O on N's site in a stack of monoclinic HfO2(010) between TiN(001) electrodes with 7.5 more O per nm², electrode side of interface 1, 4.4 Å from the interface, 6 Ti neighbours, 9.4×10¹³ /cm²
functional: LAK
remark: one site in one model
Bader charge on O: -1.44 e